Simulation summary

At the r2SCAN+U level, a random alloy of LuNi0.25Mn0.75O3 (space group P21/c) shows a mean magnitude of m_s(Mn) inside atomic spheres of 3.15 μB and a mean magnitude of m_s(Ni) inside atomic spheres of 1.65 μB. At the DFT (r2SCAN) level, a dilute Bi solute in NiPtSi2 (space group P21/m) (remark: it replaces Si) shows a solution enthalpy at the solid solubility limit of 2.03 eV and a solute-induced volume change of 13.8 Å³ per solute atom. According to DFT (r2SCAN), FeGa2Se4(001) surface (space group P-42m, No. 111) (outermost layer a half layer of Fe, subsurface 2 Se, from the bulk band edges) has an ionization potential of 5.70 eV. At the hybrid DFT (HSE06) level, Ca vacancy in CaZrV2O8 (space group I-4m2) shows an ε(4+/3+) − E_v of 1.20 eV, an E_c − ε(4+/3+) of 2.78 eV, an ε(0/2-) − E_v of 1.67 eV and an E_c − ε(0/2-) of 2.31 eV. According to r2SCAN+rVV10 with HSE06 band edges, an aluminum-on-gallium antisite in ordered Ga0.5Al0.5Sb (space group I-42d, No. 122) (growth conditions giving the lowest defect formation energy) has a charge-state 0 formation energy (E_F at the VB maximum) of 0.01 eV. At the DFT (r2SCAN) level, MoCr2C(010) surface (space group Cmcm, No. 63) (outermost layer C, subsurface 2 Cr) shows a mean in-plane tensile surface stress of 3.1 N/m. At the hybrid DFT (HSE06) level, Ca6ZrSe8(110) surface (space group Fm-3m, No. 225) (outermost layer a half layer of Se, subsurface a half layer of Ca, a half layer of Se and Ca2ZrSe4, from the bulk band edges) shows an electron affinity (EA) of 2.92 eV. According to DFT (r2SCAN), a pair made of a missing titanium atom and titanium-site niobium in anatase (titanium dioxide) (remark: the host may rearrange around Nb_Ti–v_Ti(0)) has a metastable ε(0/-) − E_v of 1.10 eV. According to DFT (r2SCAN), FeNb3S6(10-11) surface (space group P6_322, No. 182) (outermost layer S, subsurface Nb, S, S, Nb, S, S, Nb, S and Fe) has a work function of 4.56 eV. At the hybrid DFT (HSE06) level, F on Te's site in Ag2Ga2TeS3 (space group C2) shows an ε(+/-) − E_v of 1.53 eV and an E_c − ε(+/-) of 0.38 eV. According to DD-RSH-CAM, a niobium-on-lithium antisite in lithium orthoniobate (space group P2/c, No. 13) (reduced coordinates (0, 0.09, 0.25), position 2e) has an ε(2-/4-) − E_v of 5.99 eV and an E_c − ε(2-/4-) of 1.06 eV. According to r2SCAN on a learned potential's paths, O migration by the vacancy mechanism in Hf3TiO8 (space group P-1) (charge: -2, path: the easiest that leads in all three directions) has an activation energy for migration in all three dimensions of 0.97 eV. According to DFT (r2SCAN), a neutral missing indium atom in Pt3In7 (space group Im-3m, No. 229) (Wyckoff position 16f (0.16, 0.16, 0.16), in the In-rich limit) has a defect formation enthalpy ΔH_f of 1.67 eV. At the r2SCAN+rVV10 level, Hg2CdSe2S(100) surface (space group Cmc2_1, No. 36) (outermost layer HgSe, subsurface CdS) shows a mean in-plane tensile surface stress of 0.4 N/m. According to DFT (r2SCAN), the (100) surface of NiSb2 (space group Pnnm) (ending in half a plane of Ni over Sb) has a mean in-plane tensile surface stress of 0.9 N/m. At the DFT (r2SCAN) level, the (110) surface of pyrite-type SiAs2 (space group Pa-3) (ending in As over Si2As2) shows a mean in-plane tensile surface stress of 0.6 N/m.